orthorhombic ZrMoIr₂Si₂ (100) [Pmn2₁] (5.7 Å film) was studied in DFT-PBEsol, where its γ_surf equals 2.9 J/m^2.
Within vdW-DF, alpha-cristobalite germanium(IV) oxide (001) [P4₁2₁2] (9.0 Å film) (remark: doubtful: it includes the strain energy of another functional's geometry) is found to have a γ_surf of 1.4 J/m^2.
Within DFT-PBE, the (101) surface of TiV4Si3 [I4/mcm] (8.5 Å film) is found to have a γ_surf of 2.0 J/m^2.
rhombohedral InAlO₃ (11-20) [R3c] (10.4 Å film) was studied in MACE-MPA-0 (machine-learned potential), where its γ_surf equals 1.2 J/m^2.
Within MEAM (force field), orthorhombic MnFeCo₂ (010) [Imm2] (4.0 Å film) is found to have a γ_surf of 2.0 J/m^2.
The (110) surface of rock-salt LaP [Fm-3m] (12.7 Å film) was studied in PW91 (remark: doubtful: it includes the strain energy of another functional's geometry), where its γ_surf equals 1.2 J/m^2.
Within DFT-PBEsol, NiAs-type molybdenum mononitride (10-10) [P6₃/mmc] (7.5 Å film) is found to have a γ_surf of 1.7 J/m^2.
The (001) surface of PdF2 [Pa-3] (10.5 Å film) was studied in DFT-PBEsol (remark: doubtful: the cells may differ in a second way, such as a distortion that only some of them made, so their differences needn't come from the stated change), where its γ_surf equals -0.2 J/m^2.
matlockite-type SrFBr (100) [P4/nmm] (10.4 Å film) was studied in DFT-r2SCAN, where its γ_surf equals 0.5 J/m^2.
tetragonal Sr₂HfZrO₆ (100) [I4/m] (5.7 Å film) was studied in PW91 (remark: doubtful: it includes the strain energy of another functional's geometry), where its γ_surf equals 1.1 J/m^2.
monoclinic ScInN₂ (010) [C2/m] (6.5 Å film) was studied in DFT-PBE, where its γ_surf equals 1.8 J/m^2.
gamma′-TaCo₃ (111) (10.4 Å film) was studied in PET-OMat-S (machine-learned potential), where its γ_surf equals 2.4 J/m^2.
Within DFT (LDA), hexagonal NbW₂CN₂ (11-20) [P-6m2] (5.8 Å film) is found to have a γ_surf of 3.5 J/m^2.
Within DFT-r2SCAN, orthorhombic MgCdZn₂O₄ (010) [Amm2] (4.0 Å film) is found to have a γ_surf of 2.9 J/m^2.
alpha-RbC₂N₃ (010) (9.8 Å film) was studied in rSCAN (remark: doubtful: it includes the strain energy of another functional's geometry), where its γ_surf equals 0.1 J/m^2.
rhombohedral Sr₄SSe₃ (10-10) [R-3m] (5.0 Å film) was studied in DFT-PBEsol, where its γ_surf equals 0.8 J/m^2.
Within WC, rhombohedral TaNbC₂ (11-20) [R-3m] (9.4 Å film) (remark: doubtful: it includes the strain energy of another functional's geometry) is found to have a γ_surf of 3.5 J/m^2.
Within DFT-PBE, the (100) surface of monoclinic molybdenum diphosphide (MoP₂) [C2/m] (7.4 Å film) (remark: doubtful: it includes the strain energy of another functional's geometry) is found to have a γ_surf of 1.5 J/m^2.
trigonal Cd₂SeTe (11-20) [P3m1] (4.5 Å film) was studied in PET-OMat-S (machine-learned potential), where its γ_surf equals 0.2 J/m^2.
Within LDA (VWN), the (111) surface of L12 MnPt3 [Pm-3m] (4.5 Å film) (remark: doubtful: it includes the strain energy of another functional's geometry) is found to have a γ_surf of 2.2 J/m^2.
Within DFT (LDA), rhombohedral In₂CTe (11-20) [R3m] (3.9 Å film) (remark: doubtful: it includes the strain energy of another functional's geometry) is found to have a γ_surf of 0.6 J/m^2.
tetragonal germanium disulphide (110) [I-42d] (7.9 Å film) was studied in rev-vdW-DF2 (remark: doubtful: it includes the strain energy of another functional's geometry), where its γ_surf equals 0.7 J/m^2.
Within DFT (LDA), trigonal GaAl₂PAs₂ (11-20) [P3m1] (4.0 Å film) (remark: doubtful: it includes the strain energy of another functional's geometry) is found to have a γ_surf of 0.8 J/m^2.
Within DFT-PBEsol, the (010) surface of orthorhombic dicalcium cuprate (Ca₂CuO₃) [Immm] (3.8 Å film) is found to have a γ_surf of 1.2 J/m^2.
MnP-type nickel monosilicide (001) (13.8 Å film) was studied in PET-OMAD-S (machine-learned potential), where its γ_surf equals 2.0 J/m^2.
orthorhombic CoNiAl₂ (001) [Cmcm] (4.1 Å film) was studied in DFT-PBE, where its γ_surf equals 1.8 J/m^2.
trigonal Cd₂Hg₂SeTe₃ (11-20) [P3m1] (4.5 Å film) was studied in DFT-PBEsol, where its γ_surf equals 0.2 J/m^2.
The (001) surface of CoNiSi2 [P21] (8.8 Å film) was studied in PW91 (remark: doubtful: it includes the strain energy of another functional's geometry), where its γ_surf equals 1.3 J/m^2.
Within RPBE, orthorhombic Nb₂AsP (010) [Imm2] (3.4 Å film) (remark: doubtful: it includes the strain energy of another functional's geometry) is found to have a γ_surf of 1.6 J/m^2.
Within SevenNet-0 (machine-learned potential), monoclinic Ga₂Al₃NP₄ (010) [Cm] (3.7 Å film) is found to have a γ_surf of 0.5 J/m^2.
Within PET-MAD-S 1.6 (machine-learned potential), cubic Al₂Ru (111) [Fm-3m] (13.3 Å film) is found to have a γ_surf of 1.2 J/m^2.
The (11-20) surface of rhombohedral digallium trisulfide (Ga₂S₃) [R-3] (12.4 Å film) was studied in DFT-PBE (remark: doubtful: the cells may differ in a second way, such as a distortion that only some of them made, so their differences needn't come from the stated change), where its γ_surf equals -0.3 J/m^2.